formula & system & functional & remark & infrared band strength per cell for out-of-plane polarisation [km/mol] \\
\hline
hydroxylated (101) face of α-cristobalite SiO2 with 4.9 OH nm⁻² present as single silanols & band of the scissor of CH2 bonded to C and Zn (one mode per cell) at the reacting site after the step O-SiMe3* + ZnEt2 → O-ZnEt* + SiMe3Et (earlier: SiMe3(NMe2) binds at O-H and loses NMe2 as HNMe2), 1.6 nm² cell & rev-vdW-DF2 & not checked against measurements; the product may have lower forms & 3.4 \\